## amorphous In-Ga-Zn oxide (In:Ga:Zn = 5:1:6), O atom (bonded to 2 In and 1 Zn at 1.94 to 2.20 Å), defect-free, quenched sample 1
r2SCAN with semicore states results
remark: such values missed their lab check; a learned potential made the glass; the sign means little, as η is near 1
¹⁷O quadrupole coupling constant (C_Q): 3.43 MHz

## WF6* + SiH3* → WF5* + SiH3F* on tetragonal WSi2(112) (Si termination)
r2SCAN+rVV10//rev-vdW-DF2 results
remark: this method puts whole depositions too far uphill
energy change of the surface reaction, each species adsorbed on its own: 0.14 eV

## the reaction BHOC(CH3)(CHC(CH3)(O))* → acac* + BH* on Mo(110), acac: acetylacetonate
harmonic transition-state theory on rev-vdW-DF2 results
remark: this method missed its lab check on barriers
log10 k_fwd (s⁻¹) at 200 °C: 3.4
log10 k_fwd (s⁻¹) at 300 °C: 5.1
log10 k_fwd (s⁻¹) at 400 °C: 6.2
log10 k_b (s⁻¹ per site, unit coverages) at 300 °C: 3.1

## the gas-phase dissociative electron attachment e⁻ + SiH2(NHtBu)2 → SiH(NHtBu)2 + H⁻
r2SCAN-D4//ωB97X-D3(BJ) results
remark: not checked against measurements
minimum energy thermochemically required for the reaction at 0 K: 3.08 eV

## amorphous Ga2O3, O atom (bonded to 3 Ga; 3.80 Å from the defect) at an O vacancy (charge +2; the missing O was bonded to 3 Ga; nearest metals Ga at 2.4 Å, Ga at 2.4 Å, Ga at 3.0 Å, Ga at 3.2 Å and Ga at 3.5 Å)
DFT-r2SCAN results
remark: not checked against measurements; a learned potential made the glass; includes a lasting rearrangement of the glass; without the cell's charged background, about 0.2 eV higher per unit of positive charge; with the core hole its sign may differ
ΔE_B(O 1s, initial state) with respect to the pristine-film O average: 0.43 eV
ΔE_B(O 1s, initial state) with respect to the same site in the defect-free cell: 0.01 eV

## amorphous InGaZnO4 generated with a cooling rate of 270 K/ps, Ga atom (bonded to 4 O; 3.54 Å from the defect) at interstitial H (charge -1; as a hydroxyl; nearest metals Ga at 2.2 Å, Ga at 2.3 Å, Ga at 2.6 Å, Zn at 2.7 Å and Ga at 2.8 Å)
LAK on r2SCAN geometries results
remark: such values missed their lab check; a learned potential made the glass; metals trap two of the electrons, and in HSE06 such forms are almost never as stable as charge +1; includes a lasting rearrangement of the glass
⁷¹Ga quadrupole coupling constant (C_Q): 11.4 MHz

## germanium-doped Hf0.5Zr0.5O2, antipolar orthorhombic phase (Pbca), dopant concentration 6.25% of cation sites, in-plane lattice fixed to the polar phase's (001) plane at +2% biaxial strain, most stable orientation of this phase, one Hf15Zr15Ge2O64 special quasirandom structure
r2SCAN+rVV10 results
remark: not checked against measurements
energy referenced to the polar Pca21 film: 29.0 meV per formula unit

## α-Al2O3 [R-3c], Cl on O's site next to a vacancy of O, charge 0, spin 1/2, about C1 symmetry, nucleus: O with 4 Al at 1.82 to 2.01 Å, 2.62 Å from the atom with the most spin
DFT-HSE06 results
¹⁷O A-tensor eigenvalue of smallest magnitude: -61.0 MHz
¹⁷O principal hyperfine coupling constant (middle by magnitude): -61.3 MHz
oxygen-17 hyperfine interaction tensor eigenvalue farthest from zero: -83.8 MHz
core-polarisation term of the isotropic ¹⁷O HFCC: 5.05 MHz

## amorphous In-Ga-Zn oxide (In:Ga:Zn = 1:3:2), Ga atom (neighbours O at 1.85, 1.86 and 1.87 Å; nearest metal Zn at 2.74 Å; 2.48 Å from the defect) with the most spin in its sphere at an O vacancy holding one H (charge 0; as H on metal; the missing O was bonded to 3 Ga; nearest metals Ga at 1.9 Å, Ga at 1.9 Å, Ga at 2.5 Å, Ga at 3.3 Å and Ga at 3.3 Å)
DFT-r2SCAN results
remark: not checked against measurements; a learned potential made the glass; this method's Ga and In couplings were 30 to 70% too small in two measured radicals; the isotropic part lacks core polarization; this form is never the stable one in HSE06
⁶⁹Ga Fermi-contact hyperfine constant: 1724 MHz
⁶⁹Ga hyperfine tensor principal component with the smallest absolute value: 1656 MHz
⁶⁹Ga HFC tensor principal value of intermediate magnitude: 1661 MHz
principal ⁶⁹Ga HFCC (largest in magnitude): 1856 MHz

## gas-phase dissociation SbCl2(NMe2)⁺ → SbCl(NMe2) + Cl⁺
ωB97M-V//ωB97X-D3(BJ) results
remark: not checked against measurements
fragmentation energy at 0 K: 8.36 eV

## (111)-oriented SrTiO3/CaHfO3 perovskite superlattice, 1 and 1 cation planes in turn, stress-free, space group Pc, pseudocubic axes a ≤ b ≤ c
DFT (LDA) results
remark: the same calculation in r2SCAN+rVV10 missed its lab check; the cell is polar, so this may be a frozen ferroelectric's response; omits the quantum motion that keeps real SrTiO3 non-polar
a-axis soft-mode frequency: 147 cm-1
soft-mode frequency (E ∥ b): 191 cm-1
soft TO mode frequency for E ∥ c: 191 cm-1
fraction of the a-axis ionic permittivity due to the soft mode: 0.25
Δε_soft/ε_ion along b: 0.21
fractional soft-mode contribution to ε_ion along c: 0.21

## amorphous indium zinc oxide with an atomic In:Zn ratio of 2:1, O atom (bonded to 3 In and 1 Zn at 2.10 to 2.36 Å), defect-free quenched configuration #2
LAK on r2SCAN geometries results
remark: such values missed their lab check; a learned potential made the glass
¹⁷O quadrupole coupling constant (C_Q): 2.22 MHz

## an isolated pair of neutral S and Nb atoms, lowest electronic state found, spin-unrestricted
scalar-relativistic ωB97M-V results
remark: unlike r2SCAN's
excess of α over β electrons at an interatomic distance of 0.25 Å: 1
excess of α over β electrons at an interatomic distance of 0.3 Å: 1
excess of α over β electrons at an interatomic distance of 0.35 Å: 1
excess of α over β electrons at an interatomic distance of 1.2 Å: 3

## hydroxylated (-111) face of monoclinic-phase HfO2 bearing 2.3 terminal and 2.3 bridging OH groups per square nanometer, surface Hf atom (bonded to 6 O, and to N of the adsorbate; 1.8 Å below the adsorbate-free surface's top heavy atom) beside intact adsorbed BuNH2, coverage = 0.76/nm2
r2SCAN ΔSCF on r2SCAN+rVV10 geometries results
remark: its lab check passed, but had no case like this; less sure for a transition metal in a compound
ΔBE(Hf 4f7/2) vs. the substrate peak: 0.07 eV
initial-state Hf 4f7/2 chemical shift referenced to the substrate signal: 0.02 eV
final-state contribution to the Hf 4f7/2 core-level shift relative to the substrate peak: 0.05 eV

## gas-phase reaction Ir(C5Me5)(C2H4)2 + NH3 → Ir(NH2)(C2H4)2 + C5Me5H
r2SCAN-D4//PBE0-D3(BJ) results
remark: not checked against measurements
ΔH_rxn at 298 K: 216.9 kJ mol⁻¹

## BN [F-43m], under uniaxial tension along [100], all other stress components relaxed
DFT-r2SCAN results
transverse strain along [010] at 15% tensile strain: -1.3 %
transverse strain along [010] at 17.5% tensile strain: -1.3 %
transverse strain along [010] at 20% tensile strain: -1.3 %
transverse strain along [010] at 22.5% tensile strain: -1.1 %
transverse strain along [010] at 25% tensile strain: -0.9 %

## the reaction NHNH* → NHN* + H* on Hf/N-terminated HfN(100)
r2SCAN+rVV10//rev-vdW-DF2 results
remark: the same calculation in rev-vdW-DF2 missed its lab check; the program warned about an electronic state
activation barrier relative to the adsorbed reactant: 1.33 eV
E_TS relative to the gas-phase reactant: -2.16 eV

## Si(111), with one H on each top Si atom, after adsorbing 2.6 HCl per nm², 1.15 nm² cell
r2SCAN+rVV10 results
remark: a rebuilt layer, which a real surface needn't reach; from a provisional projection
mean H-Si ICOHP for added H bonded to 1 Si: -6.12 eV
mean BO(H–Si) by ICOBI, added H bonded to 1 Si: 0.92

## Bi-doped SiGe (F-43m, 7.3×10²⁰ cm⁻³, 3.12% of Si sites substituted), ordered alloy, periodic dopants in charge state q = 0, undoped lattice parameters from r2SCAN, w/o SOC
LAK on r2SCAN geometries results
remark: not checked against measurements
energy shift on doping of the lowest component of the split conduction band minimum: -0.088 eV
Bloch spectral weight of the lowest-lying level of the split CB edge: 80 %
shift with doping of the next-to-lowest level of the split conduction band minimum (CBM): 0.056 eV
spectral weight of the second-lowest sublevel of the split CBM: 13 %

## wet-chemical oxidation of the Ge-Ge bond in a GeHF2-GeH3 cluster representing germanium by aqueous HO2⁻, 1 M etchant, +3 explicit H2O, multi-step oxidation
ωB97M-V/C-PCM//B3LYP-D4 results
remark: this method missed its lab check
complexation free energy at 25 °C (reactant complex minus separated reactants): 31.3 kJ mol⁻¹
ΔG_IM relative to the sum of the isolated reactants (adduct intermediate, T = 25 °C): -42.6 kJ mol⁻¹
free energy of the product complex with respect to the isolated reactants at 25 °C: -441.6 kJ mol⁻¹

## amorphous phase of NiSi, from a melt-quench simulation
DFT-PBEsol results
remark: a learned potential made the glass
mass density: 6.06 g/cm3
volume change from the Pnma crystal with as many atoms (uncertain by 0.5 points or more): 0.5 %

## amorphous indium gallium oxide with an atomic In:Ga ratio of 3:1, In atom (with a share of the trapped electrons; neighbours O at 2.12, 2.14, 2.16 and 2.27 Å; nearest metal In at 2.86 Å; 4.28 Å from the defect) at interstitial H (charge -1; as a hydroxyl; nearest metals Ga at 2.4 Å, Ga at 2.5 Å, In at 2.7 Å, Ga at 2.8 Å and In at 3.0 Å)
DFT-r2SCAN results
remark: such values missed their lab check, which had only other elements; a learned potential made the glass; it may ionize in a larger cell; metals trap two of the electrons, and in HSE06 such forms are almost never as stable as charge +1; includes a lasting rearrangement of the glass
indium-115 quadrupolar coupling C_Q: -67 MHz
electric-field-gradient (EFG) asymmetry η: 0.43

## a-SiO2 terminated by OH at an areal density of 4.1 nm⁻², band of the rock of CH2 bonded to C and N (mixed with the rock of CH3 bonded to C; rock of CH3 bonded to N; the higher in wavenumber of 2 such; 2 modes per cell) at the reacting site before the step O-H* + O-Hf(NEtMe)3* → (O)2Hf(NEtMe)2* + HNEtMe (earlier: Hf(NEtMe)4 binds at O-H and loses NEtMe as HNEtMe), in-plane cell area of 1.5 nm²
r2SCAN+rVV10 results
remark: such values missed their lab check in r2SCAN+rVV10; one small patch, and a learned potential made the glass
intensity-weighted centroid of the harmonic frequencies: 1165 cm-1

## Co(PF3)2 adsorbate on CoSi2(111), Si-terminated
rev-vdW-DF2 results
shortest Co–Si bond length between adsorbate and surface: 2.34 Å
shortest Co-Co bond length at the adsorbate/surface interface: 2.67 Å
r_max(Co–P), adsorbate-internal bonds: 2.09 Å
internal F-P bond length of the adsorbate: 1.58 Å

## initially bare TiN(100), then modified (N replaced by O: 5.6 per nm²), recoil ejection of O from the surface, O sitting 0.16 Å below the top atom, 5-fold coordinated to substrate Ti, kicked straight out along the normal, lateral cell area 0.71 nm², 0 K
r2SCAN+rVV10 on r2SCAN geometries results
remark: not checked against measurements
unrelaxed removal energy of neutral O (all atoms fixed): 8.33 eV

## the aqueous cleavage of the Si-Si bond of SiF-Si at a corner of a ten-atom cage cut from silicon and capped with H, as on a (111) face (a cluster model of silicon) by water, 3 further explicit waters, in pure water, associative path
LC-ωPBE-D3(BJ)/SMD//B3LYP-D4 results
remark: this method missed its lab check; the change with temperature is unreliable; a lower path may exist
base-10 logarithm of the per-bond Eyring rate (s⁻¹) in neat water at 80 °C: -5.9
base-10 logarithm of the per-bond Eyring rate (s⁻¹) in neat water at 160 °C: -3.9

## wurtzite GaN with B on 4.17% of the cation sites, (0001) film at -2% biaxial strain, one quasi-random Ga46B2N48 cell
DFT (LDA) results
remark: not checked against measurements
a-axis lattice constant: 3.064 Å
lattice constant c: 5.150 Å

## 1L SnS2 on 1L ZrS2 with parallel alignment and AbC-AbC stacking order, stacking notation starts at the bottom, capitals mark anions, common in-plane lattice imposed on the layers
DFT (LDA) results
remark: not checked against measurements
calculated energy gap: 0.88 eV

## SiMe3(NMe2) adsorbed on bare GaN(10-10), coverage 1.01 per nm², reacted: split into SiC4H12N (on Ga and N) and CH3 (on Ga), 1 Si-C bond opened
ωB97M-V//r2SCAN+rVV10 results
remark: not checked against measurements; other products may be lower
reactive adsorption energy from the gas (negative if exothermic): -3.85 eV

## In3AlAs4 [P-43m], interstitial Na, an ordered alloy, in the growth that favours it most, with chemical potentials relative to the elements of -0.7 eV for Na
r2SCAN+rVV10 with HSE06 band edges + a hydrogenic model with r2SCAN's band mass results
remark: a lower state may be missing; not checked against measurements
charge-state 0 formation energy (E_F at the VB maximum): 0.87 eV

## Rh(PF3)2 on Si-terminated RhSi(011) (MnP prototype, axes b < a < c)
rev-vdW-DF2 results
net charge of the adsorbed species by Bader analysis: -0.40 e
ΔΦ upon adsorption (1 adsorbate per 1.58 nm²): 0.25 eV
top harmonic vibrational frequency of the adsorbed species: 834 cm-1

## Cu3Sn [P63/mmc]
DFT-r2SCAN results
remark: not checked against measurements
electron-phonon coupling constant λ: 0.311
transport e-ph coupling strength in the a direction, λ_tr,a: 0.361
c-axis transport electron–phonon coupling constant: 0.303
ω_ln (log-averaged phonon frequency): 11.2 meV